Computed values

We ran PBE on a neutral missing C atom (next to 2 Ta and 4 Zr) in ZrTaC2 (space group P4/mmm, #123) (biaxial ε_∥ = -1.6% on (001), 32 atoms/cell) (remark: doubtful) and found that its average DOS within approximately ±0.4 eV of the Fermi level is 0.273 states/eV per atom.
When Co substituting for Fe in BaFe2Al9 (space group P6/mmm) (1 in 4) is calculated with PBEsol (remark: doubtful), the average DOS within approximately ±0.4 eV of the Fermi level is 0.448 states/eV per atom.
We ran PBE on Zn3Pb (space group Pm-3m, #221) and found that its average DOS within approximately ±0.4 eV of the Fermi level is 0.409 states/eV per atom, its Hill-averaged shear modulus G_H is 5.76 GPa, its Hill-averaged Young's modulus is 16.59 GPa, its ν_H is 0.439, its v_L (polycrystal) is 2.550 km s⁻¹ and its v_t (polycrystal) is 0.840 km s⁻¹.
When a Pb dopant on a Mg site in MgLa6Al (space group P4/mmm, #123) (1 in every 4 substituted) is calculated with r2SCAN, the average DOS within approximately ±0.4 eV of the Fermi level is 1.228 states/eV per atom.
We ran PBEsol on a Lu dopant on a La site in LaBC (space group I4mm, #107) (1 in every 8 substituted) and found that its average DOS within approximately ±0.4 eV of the Fermi level is 0.341 states/eV per atom.
We ran PBE on shandite Ni3Sn2S2 (remark: doubtful) and found that its average DOS within approximately ±0.4 eV of the Fermi level is 0.472 states/eV per atom.
We ran PBEsol on a Re dopant on a W site in ordered W0.5Mo0.5GeSi (space group P4mm, #99) (1 in every 4 substituted) and found that its average DOS within approximately ±0.4 eV of the Fermi level is 0.193 states/eV per atom.
We ran r2SCAN on a Mn dopant on a W site (site 2 of 2) in NbW2Mo2C5 (space group P3m1, #156) (1 in every 8 substituted) and found that its average DOS within approximately ±0.4 eV of the Fermi level is 0.282 states/eV per atom.